formula & space group & system & method & remark & result \\
\hline
the reaction MoOCl4* → MoOCl3* + Cl* on Mo(321) precovered with 10.8 O per nm² & - & 1.11 nm² cell & harmonic transition-state theory on r2SCAN+rVV10//rev-vdW-DF2 & the same calculation in rev-vdW-DF2 missed its lab check on clean surfaces' barriers; the layer rearranges into a higher form than its reference, and a lower one may exist; it may split as it lands; the barrier may be too high, as the path starts above the reactants' lowest state; may be too fast, as any rise to the separated fragments isn't counted & log10(kf/s⁻¹) at 200 °C 3.4; log10(kf/s⁻¹) at 300 °C 5.1; log10(kf/s⁻¹) at 400 °C 6.2 \\
D022 VAl3 & - & - & r2SCAN+rVV10//rev-vdW-DF2 & not checked against measurements & Gibbs formation energy at 200 °C, harmonic phonons -0.294 eV per atom; Gibbs formation energy at 300 °C, harmonic phonons -0.286 eV per atom; Gibbs formation energy at 400 °C, harmonic phonons -0.278 eV per atom \\
amorphous Al2O3 on amorphous InGaZnO4 & - & O vacancy (charge 0; 6.4 Å into the amorphous InGaZnO4 from the interface; nearest its centre are In at 1.8 Å, Zn at 1.9 Å and In at 2.0 Å) in a stack & PBEsol on HSE06 geometries & atoms' shifts narrowly missed their lab check; one small model of the interface & defect-induced initial-state O 1s binding-energy shift averaged over 2 atoms 2.6 Å from the defect center 0.33 eV; initial-state O 1s BE with the defect minus that without it, for one atom 2.9 Å from the defect center 0.19 eV; initial-state O 1s BE with the defect minus that without it, for one atom 3.2 Å from the defect center 0.15 eV; initial-state O 1s BE with the defect minus that without it, for one atom 3.5 Å from the defect center 0.28 eV; initial-state Ga 2p BE with the defect minus that without it, for one atom 3.5 Å from the defect center 0.22 eV; initial-state Ga 2p BE with the defect minus that without it, for one atom 3.6 Å from the defect center 0.12 eV \\
CH2C(CH2)NCCH2* dissociation into CH2C(CH2)N* and CH2C* on the Al-terminated θ-CuAl2(001) surface & - & - & harmonic transition-state theory on rev-vdW-DF2 & this method missed its lab check on barriers; the surface itself rearranges & log10(kf/s⁻¹) at 200 °C 1.9; log10(kf/s⁻¹) at 300 °C 3.8; log10(kf/s⁻¹) at 400 °C 5.2; log10 of the reverse reaction rate per site in s⁻¹ at unit coverages and 300 °C -2.1 \\
interstitial O2 molecule in a-InZnO with In:Zn = 2:1 & - & averaged over sites lining the voids & DD-PBE0 & a learned potential made the glass; not checked against measurements, and a related check on crystals missed & effective correlation energy U 0.37 eV \\
Co(CO)3(NO) adsorbed on the clean, buckled-dimer Ge(100)-p(2×2) surface & - & molecular adsorbate, areal density 0.78 nm⁻² & ωB97M-V//r2SCAN+rVV10 & the same calculation in r2SCAN+rVV10 missed its lab check & energy of adsorption, negative when adsorption is favorable -1.37 eV \\
the reaction CHCHCCHCHC* → CHCCHCHC* + CH* on Ni(111) & - & - & optB88-vdW//rev-vdW-DF2 & not checked against measurements & energy change of the surface reaction, each species adsorbed on its own -0.19 eV \\
Cu & Fm-3m & P-P pair (P on Cu's site), 108-site supercell, 4.42 Å apart, on lattice sites 4.37 Å apart, sharing 2 host neighbours & RPBE on rescaled r2SCAN geometries & the same calculation in r2SCAN missed its lab check on indium's pairs in Cu and Ag & Eb (positive if bound) -0.012 eV \\
gaseous LuF2 & - & name: lutetium difluoride & ωB97M-V//ωB97X-D3(BJ) & - & energy of the relaxed cation relative to the cation at the neutral geometry -0.09 eV; ΔE_relax (anion, neutral geometry → anion geometry) -0.06 eV \\
Heusler Ni2HfAl & No. 225 & cell and coordinates from the r²SCAN meta-GGA & r2SCAN & - & product of bulk resistivity and electron mean free path, ρ₀λ, for constant mean free path 9.47 ×10⁻¹⁶ Ω m² \\
isolated neutral Be–V atom pair & - & lowest electronic state found, relative to the separated-atom limit & scalar-relativistic MP2 & not checked against measurements & interaction energy at a separation of 0.7 Å 86.35 eV; interaction energy at a separation of 0.8 Å 50.92 eV; interaction energy at a separation of 0.9 Å 30.18 eV; interaction energy at a separation of 1 Å 18.42 eV; interaction energy at a separation of 1.1 Å 11.93 eV; interaction energy at a separation of 1.3 Å 5.753 eV \\
Si & No. 194 & Ga-on-Si substitutional defect at the (0001)-plane I3 (T2) SF, charge state -1 & HSE06 on r2SCAN geometries (VASP) & not checked against measurements & segregation energy at the site closest to the fault plane (negative = bound) 0.009 eV \\